## silicon, Ge–Si defect pair (Ge_Si–Si_i), total magnetization (μB): 1 for q = +1, 0 for q = 0, metastable minimum for q = +1
HISS results
remark: it has rearranged away from the named sites; one charge is never the lowest (negative U); such values missed their lab check
Franck–Condon relaxation energy in charge state +1 after a vertical transition from charge state 0: 0.28 eV
S_HR in charge state +1, from the geometry of charge state 0: 24
effective vibrational quantum ħΩ at charge +1 along the generalized coordinate Q between charge states +1 and 0: 11 meV
Franck–Condon relaxation energy in charge state 0 after a vertical transition from charge state +1: 0.33 eV
S_HR in charge state 0, from the geometry of charge state +1: 22
effective vibrational quantum ħΩ at charge 0 along the generalized coordinate Q between charge states +1 and 0: 15 meV

## aluminum nitride, Si–vacancy defect pair (Si_Al–Vac_N), total magnetization (μB): 1 for q = +3, 0 for q = +2, metastable minimum for q = +3
DD-r²SCAN results
remark: one charge is never the lowest (negative U); the pair isn't bound at some charges; such values missed their lab check
Franck–Condon relaxation energy in charge state +3 after a vertical transition from charge state +2: 1.16 eV
S_HR in charge state +3, from the geometry of charge state +2: 30
effective vibrational quantum ħΩ at charge +3 along the generalized coordinate Q between charge states +3 and +2: 34 meV
Franck–Condon relaxation energy in charge state +2 after a vertical transition from charge state +3: 1.23 eV
S_HR in charge state +2, from the geometry of charge state +3: 29
effective vibrational quantum ħΩ at charge +2 along the generalized coordinate Q between charge states +3 and +2: 37 meV

## HfSiO4 (space group I41/amd), Sn on Hf's site, net spin 0 μB at charge 0 and 1 μB at charge -1
HSE06 results
remark: one charge is never the lowest (negative U); such values missed their lab check
Franck–Condon relaxation energy in charge state 0 after a vertical transition from charge state -1: 1.40 eV
S_HR in charge state 0, from the geometry of charge state -1: 25
effective vibrational quantum ħΩ at charge 0 along the generalized coordinate Q between charge states 0 and -1: 50 meV
Franck–Condon relaxation energy in charge state -1 after a vertical transition from charge state 0: 1.42 eV
S_HR in charge state -1, from the geometry of charge state 0: 27
effective vibrational quantum ħΩ at charge -1 along the generalized coordinate Q between charge states 0 and -1: 47 meV

## beta-Ga2O3 (space group C2/m), N on O's site next to interstitial H, on the O site with 3 Ga neighbours at a mean 1.87 Å, net spin 0 μB at charge +2 and 1 μB at charge +1, in a metastable form at charge +1
DD-r²SCAN results
remark: a lower electronic state was found; one charge is never the lowest (negative U); the pair isn't bound at some charges; such values missed their lab check
Franck–Condon relaxation energy in charge state +2 after a vertical transition from charge state +1: 2.43 eV
S_HR in charge state +2, from the geometry of charge state +1: 30
effective vibrational quantum ħΩ at charge +2 along the generalized coordinate Q between charge states +2 and +1: 81 meV
effective vibrational quantum ħΩ at charge +1 along the generalized coordinate Q between charge states +2 and +1: 36 meV

## rutile titanium dioxide, Hg incorporated on the Ti sublattice, total magnetization (μB): 0 for q = 0, 1 for q = -1, metastable minimum for q = -1
DD-r²SCAN results
remark: one charge is never the lowest (negative U); depends on the cell's size; from an extrapolated curve; such values missed their lab check
Franck–Condon relaxation energy in charge state -1 after a vertical transition from charge state 0: 0.63 eV
S_HR in charge state -1, from the geometry of charge state 0: 12

## α-quartz silica, Al–Zr defect pair (Al_Si–Zr_Si), total magnetization (μB): 2 for q = +1, 1 for q = 0, metastable minimum for q = 0
HISS results
remark: it has rearranged away from the named sites; the same atoms are lower as another defect; from an extrapolated curve; such values missed their lab check
Franck–Condon relaxation energy in charge state +1 after a vertical transition from charge state 0: 2.86 eV

## beta-silicon nitride (space group #176), B–C defect pair (B_Si–C_N), N site surrounded by 3 Si atoms averaging 1.73 Å away, m_tot(q = +1) = 1 μB, m_tot(q = 0) = 0 μB
DD-r²SCAN results
remark: from an extrapolated curve; such values missed their lab check
Franck–Condon relaxation energy in charge state +1 after a vertical transition from charge state 0: 2.15 eV
S_HR in charge state +1, from the geometry of charge state 0: 39

## 4H-silicon carbide, Sc–vacancy defect pair (Sc_Si–Vac_Si), Si h site and Si k site, spin polarization 2 μB at q=-1, 3 μB at q=-2, metastable atomic arrangement at q=-1
r2SCAN results
remark: the same atoms are lower as another defect; may be a broken-symmetry spin state; the spin is unsure; the pair isn't bound at some charges; such values missed their lab check
Franck–Condon relaxation energy in charge state -1 after a vertical transition from charge state -2: 0.22 eV
S_HR in charge state -1, from the geometry of charge state -2: 3.3
effective vibrational quantum ħΩ at charge -1 along the generalized coordinate Q between charge states -1 and -2: 52 meV
Franck–Condon relaxation energy in charge state -2 after a vertical transition from charge state -1: 0.23 eV
S_HR in charge state -2, from the geometry of charge state -1: 3.4
effective vibrational quantum ħΩ at charge -2 along the generalized coordinate Q between charge states -1 and -2: 53 meV

## ordered Ga0.875Al0.125As (space group #216), Ti incorporated on the Ga sublattice, ordered alloy, 24g site, 4 As neighbours at a mean 2.46 Å
r²SCAN with HSE06 band edges results
remark: unreliable, as a larger cell changes the relaxation energy greatly; this method missed its lab check on levels
lattice relaxation energy for electron capture by the +1 charge state: 0.10 eV

## monoclinic hafnia, Sc–vacancy defect pair (Sc_Hf–Vac_O), O site surrounded by 4 Hf atoms averaging 2.20 Å away, m_tot(q = -1) = 0 μB, m_tot(q = -2) = 1 μB
HSE06 results
remark: the pair isn't bound at some charges; such values missed their lab check
Franck–Condon relaxation energy in charge state -1 after a vertical transition from charge state -2: 0.76 eV
S_HR in charge state -1, from the geometry of charge state -2: 19
effective vibrational quantum ħΩ at charge -1 along the generalized coordinate Q between charge states -1 and -2: 29 meV
effective vibrational quantum ħΩ at charge -2 along the generalized coordinate Q between charge states -1 and -2: 28 meV

## gallium nitride, P–F defect pair (P_N–F_i), total magnetization (μB): 1 for q = +2, 0 for q = +1, metastable minimum for q = +1
r2SCAN results
remark: it has rearranged away from the named sites; one charge is never the lowest (negative U); such values missed their lab check
Franck–Condon relaxation energy in charge state +2 after a vertical transition from charge state +1: 0.75 eV
S_HR in charge state +2, from the geometry of charge state +1: 26
effective vibrational quantum ħΩ at charge +2 along the generalized coordinate Q between charge states +2 and +1: 24 meV
Franck–Condon relaxation energy in charge state +1 after a vertical transition from charge state +2: 0.61 eV
S_HR in charge state +1, from the geometry of charge state +2: 21
effective vibrational quantum ħΩ at charge +1 along the generalized coordinate Q between charge states +2 and +1: 25 meV

## gallium phosphide, P vacancy defect, spin-polarized, total moment 0 μB at charge state +3 and 1 μB at charge state +2
r2SCAN results
remark: one charge is never the lowest (negative U); one charge would lose its carrier to a band; such values missed their lab check
Franck–Condon relaxation energy in charge state +3 after a vertical transition from charge state +2: 0.41 eV
S_HR in charge state +3, from the geometry of charge state +2: 29
effective vibrational quantum ħΩ at charge +3 along the generalized coordinate Q between charge states +3 and +2: 14 meV
Franck–Condon relaxation energy in charge state +2 after a vertical transition from charge state +3: 0.34 eV
S_HR in charge state +2, from the geometry of charge state +3: 26
effective vibrational quantum ħΩ at charge +2 along the generalized coordinate Q between charge states +3 and +2: 13 meV

## bixbyite scandia, F incorporated on the O sublattice, spin-polarized, total moment 1 μB at charge state 0 and 0 μB at charge state -1
HSE06 results
remark: such values missed their lab check
Franck–Condon relaxation energy in charge state 0 after a vertical transition from charge state -1: 1.00 eV
S_HR in charge state 0, from the geometry of charge state -1: 20
effective vibrational quantum ħΩ at charge 0 along the generalized coordinate Q between charge states 0 and -1: 41 meV
Franck–Condon relaxation energy in charge state -1 after a vertical transition from charge state 0: 0.85 eV
S_HR in charge state -1, from the geometry of charge state 0: 17
effective vibrational quantum ħΩ at charge -1 along the generalized coordinate Q between charge states 0 and -1: 40 meV

## zinc-blende Si0.5Ge0.5, P–vacancy defect pair (P_Ge–Vac_Si), chemically ordered alloy, total spin moment of 2 μ_B in the -1 charge state and 1 μ_B in the -2 charge state
HSE06 results
remark: the spin is unsure; such values missed their lab check
Franck–Condon relaxation energy in charge state -1 after a vertical transition from charge state -2: 0.16 eV
S_HR in charge state -1, from the geometry of charge state -2: 12
effective vibrational quantum ħΩ at charge -1 along the generalized coordinate Q between charge states -1 and -2: 14 meV
Franck–Condon relaxation energy in charge state -2 after a vertical transition from charge state -1: 0.15 eV
S_HR in charge state -2, from the geometry of charge state -1: 11
effective vibrational quantum ħΩ at charge -2 along the generalized coordinate Q between charge states -1 and -2: 14 meV

## wurtzite beryllium oxide (space group #186), O vacancy defect, spin-polarized, total moment 0 μB at charge state +2 and 1 μB at charge state +1
HISS results
remark: such values missed their lab check
Franck–Condon relaxation energy in charge state +2 after a vertical transition from charge state +1: 2.12 eV
S_HR in charge state +2, from the geometry of charge state +1: 31
effective vibrational quantum ħΩ at charge +2 along the generalized coordinate Q between charge states +2 and +1: 63 meV
Franck–Condon relaxation energy in charge state +1 after a vertical transition from charge state +2: 2.09 eV
S_HR in charge state +1, from the geometry of charge state +2: 26
effective vibrational quantum ħΩ at charge +1 along the generalized coordinate Q between charge states +2 and +1: 73 meV

## theta-aluminum oxide, Si incorporated on the Al sublattice, Al site surrounded by 4 O atoms averaging 1.77 Å away, m_tot(q = +1) = 0 μB, m_tot(q = 0) = 1 μB
DD-r²SCAN results
remark: one charge is never the lowest (negative U); such values missed their lab check
Franck–Condon relaxation energy in charge state +1 after a vertical transition from charge state 0: 2.84 eV
S_HR in charge state +1, from the geometry of charge state 0: 44
effective vibrational quantum ħΩ at charge +1 along the generalized coordinate Q between charge states +1 and 0: 61 meV
effective vibrational quantum ħΩ at charge 0 along the generalized coordinate Q between charge states +1 and 0: 66 meV
spectral width of the emission at T = 0 K (h⁺ capture, initial q = 0): 1.02 eV

## ordered Hf0.5Zr0.5O2 (space group #7), Rh incorporated on the Hf sublattice, total magnetization (μB): 1 for q = -4, 0 for q = -5, metastable minimum for q = -4
DD-r²SCAN results
remark: it has rearranged away from the named sites; one charge is never the lowest (negative U); such values missed their lab check
Franck–Condon relaxation energy in charge state -4 after a vertical transition from charge state -5: 1.20 eV
S_HR in charge state -4, from the geometry of charge state -5: 39
effective vibrational quantum ħΩ at charge -4 along the generalized coordinate Q between charge states -4 and -5: 26 meV
Franck–Condon relaxation energy in charge state -5 after a vertical transition from charge state -4: 1.34 eV
S_HR in charge state -5, from the geometry of charge state -4: 41
effective vibrational quantum ħΩ at charge -5 along the generalized coordinate Q between charge states -4 and -5: 28 meV

## monoclinic zirconium dioxide (space group #14), As incorporated on the O sublattice, O site surrounded by 3 Zr atoms averaging 2.09 Å away, m_tot(q = 0) = 1 μB, m_tot(q = -1) = 0 μB
r2SCAN results
remark: it has rearranged away from the named sites; one charge is never the lowest (negative U); such values missed their lab check
Franck–Condon relaxation energy in charge state 0 after a vertical transition from charge state -1: 0.83 eV
S_HR in charge state 0, from the geometry of charge state -1: 20
effective vibrational quantum ħΩ at charge 0 along the generalized coordinate Q between charge states 0 and -1: 32 meV
Franck–Condon relaxation energy in charge state -1 after a vertical transition from charge state 0: 0.83 eV
S_HR in charge state -1, from the geometry of charge state 0: 20
effective vibrational quantum ħΩ at charge -1 along the generalized coordinate Q between charge states 0 and -1: 34 meV

## indium phosphide, Nb incorporated on the In sublattice, spin-polarized, total moment 0 μB at charge state +2 and 1 μB at charge state +1
r2SCAN results
remark: such values missed their lab check
Franck–Condon relaxation energy in charge state +2 after a vertical transition from charge state +1: 0.13 eV
S_HR in charge state +2, from the geometry of charge state +1: 5.5
effective vibrational quantum ħΩ at charge +2 along the generalized coordinate Q between charge states +2 and +1: 22 meV
Franck–Condon relaxation energy in charge state +1 after a vertical transition from charge state +2: 0.13 eV
S_HR in charge state +1, from the geometry of charge state +2: 5.5
effective vibrational quantum ħΩ at charge +1 along the generalized coordinate Q between charge states +2 and +1: 22 meV

## C-type yttria, Cu incorporated on the Y sublattice, 6-coordinate Y site, mean Y–O bond length 2.28 Å, spin-only moments 1 μB (charge +1) and 2 μB (charge 0), charge +1 in a higher-lying local minimum
HSE06 results
remark: may be a broken-symmetry spin state; such values missed their lab check
Franck–Condon relaxation energy in charge state +1 after a vertical transition from charge state 0: 0.85 eV
S_HR in charge state +1, from the geometry of charge state 0: 23
effective vibrational quantum ħΩ at charge +1 along the generalized coordinate Q between charge states +1 and 0: 29 meV
Franck–Condon relaxation energy in charge state 0 after a vertical transition from charge state +1: 1.20 eV
S_HR in charge state 0, from the geometry of charge state +1: 31
effective vibrational quantum ħΩ at charge 0 along the generalized coordinate Q between charge states +1 and 0: 34 meV

## tetragonal rutile tin dioxide, Ga incorporated on the Sn sublattice, spin-polarized, total moment 1 μB at charge state 0 and 0 μB at charge state -1
DD-r²SCAN results
remark: such values missed their lab check
Franck–Condon relaxation energy in charge state 0 after a vertical transition from charge state -1: 1.09 eV
S_HR in charge state 0, from the geometry of charge state -1: 33
effective vibrational quantum ħΩ at charge 0 along the generalized coordinate Q between charge states 0 and -1: 28 meV
Franck–Condon relaxation energy in charge state -1 after a vertical transition from charge state 0: 1.38 eV
S_HR in charge state -1, from the geometry of charge state 0: 39
effective vibrational quantum ħΩ at charge -1 along the generalized coordinate Q between charge states 0 and -1: 31 meV

## IGZO (space group #10), Mg–Zn defect pair (Mg_Zn–Zn_Ga), no cation disorder, net spin moment per supercell 1 μB in charge state 0 and 0 μB in charge state -1
HISS results
remark: such values missed their lab check
Franck–Condon relaxation energy in charge state 0 after a vertical transition from charge state -1: 1.07 eV
S_HR in charge state 0, from the geometry of charge state -1: 31
effective vibrational quantum ħΩ at charge 0 along the generalized coordinate Q between charge states 0 and -1: 30 meV
Franck–Condon relaxation energy in charge state -1 after a vertical transition from charge state 0: 1.32 eV
S_HR in charge state -1, from the geometry of charge state 0: 35
effective vibrational quantum ħΩ at charge -1 along the generalized coordinate Q between charge states 0 and -1: 34 meV

## zinc telluride, Te vacancy defect, spin-polarized, total moment 1 μB at charge state +1 and 0 μB at charge state 0
HSE06 results
remark: one charge is never the lowest (negative U); from an extrapolated curve; such values missed their lab check
Franck–Condon relaxation energy in charge state +1 after a vertical transition from charge state 0: 0.76 eV

## zinc-blende BP (space group F-43m), Au on B's site
HSE06 results
remark: unreliable, as a larger cell changes the relaxation energy greatly
relaxation energy E_rel (hole capture, initial charge -1): 0.11 eV
average phonon energy ⟨ħω⟩ for hole trapping at a defect of charge -1: 82 meV